{"formula": "(110)-oriented MnZnSi₂O₆ surface", "sg": "C2/c, No. 15", "case": "O-terminated, with Mn beneath, from the bulk band edges", "xc": "r2SCAN+U", "E_vac − E_VBM [eV]": 6.42}
{"formula": "wurtzite ZnO", "sg": "P63mc", "case": "N on O's site next to Na on Zn's site", "xc": "HSE06 hybrid DFT", "remark": "the host may rearrange around N_O(+3); a level of Na_Zn may be missing", "Eb for (N_O–Na_Zn)•• formed from N_O••• + Na_Zn′ (positive = bound) [eV]": 1.93}